hexagonal Zr2W3Al in P63/mmc, No. 194
functional: r²SCAN
rigidity modulus: 76 GPa
Young's modulus: 200 GPa

tetragonal NaLaO2 in I41/amd, No. 141
functional: r²SCAN
rigidity modulus: 36 GPa
Young's modulus: 94 GPa

monoclinic Ti15C8 in Cm, No. 8
functional: r²SCAN
rigidity modulus: 94 GPa
Young's modulus: 236 GPa

tetragonal Be2HfF8 in P-4n2, No. 118
functional: r²SCAN
rigidity modulus: 23 GPa
Young's modulus: 60 GPa

monoclinic NiCuAl3 in P2/m, No. 10
functional: r²SCAN
rigidity modulus: 94 GPa
Young's modulus: 228 GPa

cubic V2SiO4 in Fd-3m, No. 227
functional: r²SCAN
rigidity modulus: 105 GPa
Young's modulus: 270 GPa

tetragonal Ta2Fe in I4/mcm, No. 140
functional: PBEsol
rigidity modulus: 64 GPa
Young's modulus: 176 GPa

tetragonal TaOs4Al3 in P4/mmm, No. 123
functional: r²SCAN
rigidity modulus: 137 GPa
Young's modulus: 352 GPa

tetragonal ordered CaCd0.5Zn0.5ZrTiO6 in P42, No. 77
functional: r²SCAN
rigidity modulus: 97 GPa
Young's modulus: 249 GPa

tetragonal Ta2Co in I4/mcm, No. 140
functional: r²SCAN
rigidity modulus: 83 GPa
Young's modulus: 222 GPa

YNi2Si2 in Pbcm
functional: r²SCAN
rigidity modulus: 63 GPa
Young's modulus: 165 GPa

tetragonal SrCdAsF in P4/nmm, No. 129
functional: r2SCAN+rVV10
rigidity modulus: 31 GPa
Young's modulus: 79 GPa

tetragonal ordered Na2Sr2Zr0.5Ti0.5O5 in P4, No. 75
functional: r²SCAN
rigidity modulus: 45 GPa
Young's modulus: 111 GPa

monoclinic Ca2BiScO6 in P21/c, No. 14
functional: r²SCAN
rigidity modulus: 80 GPa
Young's modulus: 204 GPa

hexagonal LiCuS in P63/mmc, No. 194
functional: r²SCAN
rigidity modulus: 16 GPa
Young's modulus: 45 GPa

hexagonal Mo2Ni3P in P63/mmc, No. 194
functional: r²SCAN
rigidity modulus: 139 GPa
Young's modulus: 357 GPa

orthorhombic TiNb3V8B8C4 in Cmmm, No. 65
functional: r²SCAN
rigidity modulus: 192 GPa
Young's modulus: 470 GPa

hexagonal Ti2Ge in P-62m, No. 189
functional: r²SCAN
rigidity modulus: 81 GPa
Young's modulus: 204 GPa

eta-carbide-type Ti4Ni2O
functional: r²SCAN
rigidity modulus: 100 GPa
Young's modulus: 251 GPa
experiment: Ti4Ni2O (phase not stated): Young's modulus 261.9 GPa (reaction phase in brazed joint, nanoindentation)

YB2C4 in Ibam
functional: PBEsol
rigidity modulus: 83 GPa
Young's modulus: 214 GPa

Cu2Mg9S10 in P-3m1
functional: PBEsol
rigidity modulus: 44 GPa
Young's modulus: 111 GPa

tetragonal Cd4OS3 in I-42m, No. 121
functional: r2SCAN+rVV10
rigidity modulus: 15 GPa
Young's modulus: 43 GPa

cubic Laves phase HfV2
functional: PBEsol
rigidity modulus: 4 GPa
Young's modulus: 13 GPa

rhombohedral Zr2Al4C5 in R-3m, No. 166
functional: r²SCAN
rigidity modulus: 138 GPa
Young's modulus: 334 GPa

orthorhombic HfZrSi in Fmmm, No. 69
functional: r²SCAN
rigidity modulus: 102 GPa
Young's modulus: 247 GPa

orthorhombic TmNi2OsBe2 in Cmmm, No. 65
functional: LDA
rigidity modulus: 90 GPa
Young's modulus: 233 GPa

monoclinic PbY2SnTa2O12 in P2/c, No. 13
functional: r²SCAN
rigidity modulus: 64 GPa
Young's modulus: 165 GPa

rhombohedral NbW9 in R-3m, No. 166
functional: r²SCAN
rigidity modulus: 149 GPa
Young's modulus: 384 GPa

hexagonal Nb3SnP2 in P-6m2, No. 187
functional: r²SCAN
rigidity modulus: 83 GPa
Young's modulus: 214 GPa

tetragonal V2ReCo in P4/mmm, No. 123
functional: r²SCAN
rigidity modulus: 124 GPa
Young's modulus: 319 GPa

tetragonal Fe8Co5B2 in I41/amd, No. 141
functional: r²SCAN
rigidity modulus: 125 GPa
Young's modulus: 311 GPa

trigonal Mg2Zn2InNS4 in P3m1, No. 156
functional: r²SCAN
rigidity modulus: 43 GPa
Young's modulus: 111 GPa